DFT results

Q: What does r2SCAN+rVV10//rev-vdW-DF2 give for the reaction Sc(N(CH3)2)2* → Sc(N(CH3)2)* + N(CH3)2* on Sc/Si-terminated ScSi(010) (axes c < a < b) (remark: the same calculation in rev-vdW-DF2 missed its lab check; the saddle has no imaginary mode on a rigid slab)?
A: The activation barrier relative to the adsorbed reactant is 1.23 eV.

Q: What does rev-vdW-DF2 give for the reaction Hf(NH2)Cp2* → Hf(NH2)(Cp)* + (Cp)* on Hf/N-terminated HfN(100) (remark: this method missed its lab check)?
A: The activation barrier relative to the adsorbed reactant is 0.07 eV.

Q: What does optB88-vdW//rev-vdW-DF2 give for N2H4(ad) → 2 NH2(ad) on Ru(10-15) (C2H5 precoverage: 5.9 nm⁻²) (1.35 nm² cell) (remark: the same calculation in rev-vdW-DF2 missed its lab check on clean surfaces' barriers; the layer has a lower arrangement that the search missed; the layer rearranges into a higher form than its reference, and a lower one may exist; the search may have missed a lower arrangement of the layer)?
A: The activation barrier relative to the adsorbed reactant is 0.46 eV, the reverse activation barrier from the separately adsorbed products is 2.65 eV and the ΔETS relative to the clean surface (gas-phase reference for both) is 1.24 eV.

Q: What does r2SCAN+rVV10//rev-vdW-DF2 give for the reaction TiCl4* → TiCl3* + Cl* on Al-terminated γ-TiAl(110) precovered with 8.8 Cl per nm² (1.37 nm² cell) (remark: the same calculation in rev-vdW-DF2 missed its lab check on clean surfaces' barriers; the surface itself rearranges; the energy of spin polarization is rev-vdW-DF2's; the layer has a lower arrangement that the search missed; the layer rearranges into a higher form than its reference, and a lower one may exist; the search may have missed a lower arrangement of the layer; may include a further rebuilding of the surface; the layer is metastable; only an estimate, as no saddle converged; the slab's lower magnetic state isn't used)?
A: The activation barrier relative to the adsorbed reactant is 2.59 eV.

Task: estimate the rev-vdW-DF2 result for the reaction Ti(N(CH3)2)3(Cp)* → Ti(cyclo[CCHCHCHCH])(N(CH3)2)3* + H* on Si-terminated C54-TiSi2(111) precovered with 17.6 Ti per nm² (1.82 nm² cell) (remark: this method missed its lab check on clean surfaces' barriers; the program warned about an electronic state; an adsorbed state may be short-lived).
Answer: activation barrier relative to the adsorbed reactant 0.19 eV

Q: What does optB88-vdW//rev-vdW-DF2 give for the reaction AlH2(EtCp)* → AlH(EtCp)* + H* on Al-terminated NiAl(100) (remark: the same calculation in rev-vdW-DF2 missed its lab check; an adsorbate's ring lies on the surface, and has nearly left its metal)?
A: The activation barrier relative to the adsorbed reactant is 0.69 eV.

Q: What does r2SCAN+rVV10//rev-vdW-DF2 give for the reaction N2H4* → NH2NH* + H* on Ir(111) precovered with 1.9 (Cp) per nm² (1.61 nm² cell) (remark: the same calculation in rev-vdW-DF2 missed its lab check on clean surfaces' barriers; the layer has a lower arrangement that the search missed)?
A: The activation barrier relative to the adsorbed reactant is 0.80 eV and the reverse activation barrier from the separately adsorbed products is 1.15 eV.

Task: estimate the rev-vdW-DF2 result for Si2H6* dissociation to 2 SiH3* on CoSi(100) (mixed Co/Si termination) with a PF3 coverage of 4.3 nm⁻² (1.17 nm² cell) (remark: this method missed its lab check on clean surfaces' barriers; the barrier may be too high, as the path starts above the reactants' lowest state; a lower path, on which other bonds change too, may exist).
Answer: activation barrier relative to the adsorbed reactant 1.75 eV, reverse activation barrier from the separately adsorbed products 2.58 eV, ETS − E(gas-phase reactant) 0.63 eV and ΔETS relative to the clean surface (gas-phase reference for both) 2.38 eV

Q: What does r2SCAN+rVV10//rev-vdW-DF2 give for the reaction Mo(C6H6)2* → Mo(C6H6)* + C6H6* on Mo(110) precovered with 9.1 CO per nm² (1.75 nm² cell) (remark: the same calculation in rev-vdW-DF2 missed its lab check on clean surfaces' barriers; the program warned about an electronic state; the barrier may be too high, as the path starts above the reactants' lowest state; the path may rise further; only an estimate, as no saddle converged)?
A: The activation barrier relative to the adsorbed reactant is 0.93 eV.

Task: estimate the RPBE//rev-vdW-DF2 result for the loss of one H atom from adsorbed CH3OH to the Al/Ru-terminated RuAl(110) surface, leaving CH3O* and H*.
Answer: activation barrier relative to the adsorbed reactant 0.66 eV and ETS − E(gas-phase reactant) 0.50 eV

Q: What does rev-vdW-DF2 give for SiI2CH3* → SiICH3* + I* on the Si-terminated Mo5Si3(110) surface (remark: this method missed its lab check)?
A: The activation barrier relative to the adsorbed reactant is 0.15 eV.

Q: What does optB88-vdW//rev-vdW-DF2 give for the dissociation of adsorbed CoH(PF3)4 into adsorbed CoH(PF3)3 and PF3 on the Si-terminated CoSi2(111) surface precovered with 16.1 silicon atoms per nm² (1.49 nm² cell) (remark: the same calculation in rev-vdW-DF2 missed its lab check on clean surfaces' barriers; the barrier may be too high, as the path starts above the reactants' lowest state; the saddle is mainly another motion than the bond's breaking)?
A: The activation barrier relative to the adsorbed reactant is 0.90 eV, the ETS − E(gas-phase reactant) is 0.18 eV and the ΔETS relative to the clean surface (gas-phase reference for both) is -0.62 eV.

Task: estimate the RPBE//rev-vdW-DF2 result for the reaction SiCl3* → SiCl2* + Cl* on Si/Ti-terminated Ti5Si3(0001) (remark: the program warned about an electronic state; the barrier may be too low, as DFT didn't follow the whole path).
Answer: activation barrier relative to the adsorbed reactant 0.67 eV

Q: What does optB88-vdW//rev-vdW-DF2 give for the reaction SiH3N(CH3)2* → N(CH3)2* + SiH3* on Si-terminated PtSi(011) (axes b < a < c) precovered with 3.8 PF3 per nm² (1.58 nm² cell) (remark: the same calculation in rev-vdW-DF2 missed its lab check on clean surfaces' barriers; the layer rearranges into a lower form than its reference; the barrier may be far too high, as the path may not begin at the reactant's lowest pose; counts from the reactant's rearranged layer; the top may be too high, as its layer is in a higher form than the reactant's)?
A: The activation barrier relative to the adsorbed reactant is 1.17 eV.

Task: estimate the RPBE//rev-vdW-DF2 result for the CCCHC(CF2)O* → CCCHC(CF)O* + F* step on a θ-CuAl2(101) slab with mixed Al/Cu termination.
Answer: activation barrier relative to the adsorbed reactant 0.80 eV

Task: estimate the r2SCAN+rVV10//rev-vdW-DF2 result for the reaction H2* → 2 H* on Rh(111) precovered with 1.9 hfac per nm² (1.57 nm² cell, hfac: hexafluoroacetylacetonate) (remark: the same calculation in rev-vdW-DF2 missed its lab check on clean surfaces' barriers; the slab's lower magnetic state isn't used).
Answer: activation barrier relative to the adsorbed reactant 0.03 eV, reverse activation barrier from the separately adsorbed products 0.50 eV and ETS − E(gas-phase reactant) -0.61 eV

Task: estimate the optB88-vdW//rev-vdW-DF2 result for H loss from SiH3CH3* to give SiH2CH3* and H* on the Si-terminated (112) facet of tetragonal-phase WSi2 already carrying 12.9 O adatoms per nm² (1.24 nm² cell) (remark: the same calculation in rev-vdW-DF2 missed its lab check on clean surfaces' barriers; the surface itself rearranges; may include a further rebuilding of the surface).
Answer: activation barrier relative to the adsorbed reactant 1.18 eV, reverse activation barrier from the separately adsorbed products 1.28 eV and ETS − E(gas-phase reactant) 0.50 eV

Q: What does RPBE//rev-vdW-DF2 give for the dissociation of adsorbed Ta(CH3)2(NH)Cl to adsorbed Ta(CH3)2Cl and NH on N-terminated ε-TaN(10-11)?
A: The activation barrier relative to the adsorbed reactant is 1.04 eV.

Task: estimate the r2SCAN+rVV10//rev-vdW-DF2 result for C2H4* → CH2CH* + H* on Si-terminated HfSi(210) (b < c < a) (remark: the same calculation in rev-vdW-DF2 missed its lab check).
Answer: activation barrier relative to the adsorbed reactant 0.77 eV and ETS − E(gas-phase reactant) -0.12 eV

Q: What does optB88-vdW//rev-vdW-DF2 give for the reaction Al(dmap)I* → AlI* + dmap* on Al-terminated Ni2Al3(10-11) (dmap: 1-dimethylamino-2-propoxide) (remark: the same calculation in rev-vdW-DF2 missed its lab check; DFT didn't follow the whole path)?
A: The activation barrier relative to the adsorbed reactant is 0.91 eV.

Q: What does optB88-vdW//rev-vdW-DF2 give for the reaction Al(N(CH3)2)* → Al* + N(CH3)2* on Al/Rh-terminated RhAl(110) precovered with 4.0 Cl per nm² (1.01 nm² cell) (remark: the same calculation in rev-vdW-DF2 missed its lab check on clean surfaces' barriers; the barrier may be too high, as the path starts above the reactants' lowest state; the layer rearranges into a higher form than its reference, and a lower one may exist)?
A: The activation barrier relative to the adsorbed reactant is 1.61 eV and the ΔETS relative to the clean surface (gas-phase reference for both) is 0.39 eV.

Task: estimate the r2SCAN+rVV10//rev-vdW-DF2 result for the reaction Sc(N(CH3)2)3* → Sc(CH3NCH2)(N(CH3)2)2* + H* on Al/Sc-terminated Al3Sc(111) precovered with 15.3 Al per nm² (2.03 nm² cell) (remark: the same calculation in rev-vdW-DF2 missed its lab check on clean surfaces' barriers; the surface itself rearranges; an adsorbed state may be short-lived; the barrier may be far too high, as the path may not begin at the reactant's lowest pose; only an estimate, as no saddle converged).
Answer: activation barrier relative to the adsorbed reactant 1.38 eV

Task: estimate the optB88-vdW//rev-vdW-DF2 result for the reaction SiCl* → Cl* + Si* on Si-terminated NbSi2(10-12) precovered with 3.9 N per nm² (1.53 nm² cell) (remark: the same calculation in rev-vdW-DF2 missed its lab check on clean surfaces' barriers; the surface itself rearranges; the layer has a lower arrangement that the search missed; the search may have missed a lower arrangement of the layer).
Answer: activation barrier relative to the adsorbed reactant 0.41 eV

Task: estimate the rev-vdW-DF2 result for the reaction Ni(EtCp)2* → Ni(EtCp)* + (EtCp)* on Ni/Si-terminated NiSi(111) precovered with 3.9 I per nm² (1.54 nm² cell) (remark: this method missed its lab check on clean surfaces' barriers; the barrier may be too high, as the path starts above the reactants' lowest state).
Answer: activation barrier relative to the adsorbed reactant 1.45 eV

Task: estimate the r2SCAN+rVV10//rev-vdW-DF2 result for the reaction Ni(CO)4* → Ni(CO)3* + CO* on Ni-terminated δ-Ni2Si(100) (axes b < a < c) precovered with 13.4 Si per nm² (1.05 nm² cell) (remark: the same calculation in rev-vdW-DF2 missed its lab check on clean surfaces' barriers; the surface itself rearranges).
Answer: activation barrier relative to the adsorbed reactant 0.59 eV

Task: estimate the optB88-vdW//rev-vdW-DF2 result for dissociation of adsorbed cyclo[CH(SiI)CHCHCHCH] into adsorbed Cp and adsorbed SiI on Mo/Si-terminated tetragonal MoSi2(110) (remark: the same calculation in rev-vdW-DF2 missed its lab check; the saddle has no imaginary mode on a rigid slab; the barrier may be too low, as DFT didn't follow the whole path; a much lower path may exist).
Answer: activation barrier relative to the adsorbed reactant 1.13 eV

Task: estimate the optB88-vdW//rev-vdW-DF2 result for CH2C(CH)O(ads) → CH2C(C)O(ads) + H(ads) on Al/Cu-terminated η2-CuAl(001) in the b < c < a axis setting (remark: the same calculation in rev-vdW-DF2 missed its lab check).
Answer: activation barrier relative to the adsorbed reactant 1.49 eV

Q: What does optB88-vdW//rev-vdW-DF2 give for loss of CH3 from adsorbed Al(CH3)2Cl, giving Al(CH3)Cl* and CH3*, on Al-terminated Al3Ta(110) already carrying 8.6 CH3O per nm² (1.4 nm² cell) (remark: the same calculation in rev-vdW-DF2 missed its lab check on clean surfaces' barriers; an adsorbed state may be short-lived; the layer has a lower arrangement that the search missed; the surface itself rearranges; the layer rearranges into a higher form than its reference, and a lower one may exist)?
A: The activation barrier relative to the adsorbed reactant is 1.49 eV.

Task: estimate the r2SCAN+rVV10//rev-vdW-DF2 result for the reaction Al(C2H5)(CH3O)* → Al(C2H5)* + CH3O* on Al-terminated D0₂₃-ZrAl3(110) (remark: the same calculation in rev-vdW-DF2 missed its lab check).
Answer: activation barrier relative to the adsorbed reactant 0.62 eV